Simulation summary

Task: estimate the DFT-r2SCAN result for Ta3Nb4Au in Pmmm.
Answer: volume per atom 18 Å³ per atom

Task: estimate the DFT-r2SCAN result for rhombohedral BiLi6NaO6 in No. 166.
Answer: volume per atom 10 Å³ per atom

Q: What does r²SCAN+U give for orthorhombic F6FrGaNi in No. 74?
A: The volume per atom is 15 Å³ per atom.

Q: What does r²SCAN+rVV10 give for monoclinic K3NpTe6Y2 in No. 12?
A: The volume per atom is 36 Å³ per atom.

Q: What does DFT-r2SCAN give for hexagonal DyMgPd in No. 189?
A: The volume per atom is 21 Å³ per atom.

Task: estimate the DFT-r2SCAN result for tetragonal AlIr2Mg2 in No. 127.
Answer: volume per atom 17 Å³ per atom

Task: estimate the r²SCAN+rVV10 result for orthorhombic Bi2Cs3Tl in No. 72.
Answer: volume per atom 49 Å³ per atom

Task: estimate the DFT-r2SCAN result for tetragonal Al2CrCu in No. 123.
Answer: volume per atom 14 Å³ per atom